When an In atom (bonded to 6 O; 2.85 Å from the defect) at an O vacancy with one H 3.0 Å away (charge +1; as H on metal; the missing O was bonded to 2 In and 2 Ga; the metals nearest to the vacant site are In at 2.2 Å, Ga at 2.4 Å, Ga at 2.4 Å, In at 2.8 Å and Ga at 3.4 Å) in amorphous In-Ga oxide (In:Ga = 1:1) is calculated with HSE06 on r²SCAN geometries (remark: such values missed their lab check, which had only other elements; a learned potential made the glass), the ¹¹⁵In NMR quadrupolar coupling parameter C_Q is -315 MHz.
When an In atom (bonded to 5 O; 3.44 Å from the defect) at an O vacancy holding one H (charge -1; as H on metal; the missing O was bonded to 3 In; nearest metals In at 1.8 Å, In at 2.1 Å, In at 2.4 Å, In at 3.4 Å and In at 3.6 Å) in amorphous indium zinc oxide with an atomic In:Zn ratio of 5:1 is calculated with LAK on r²SCAN geometries (remark: such values missed their lab check, which had only other elements; a learned potential made the glass; it may ionize in a larger cell; metals trap two of the electrons, and in HSE06 such forms are almost never as stable as charge +1), the ¹¹⁵In NMR quadrupolar coupling parameter C_Q is -387 MHz.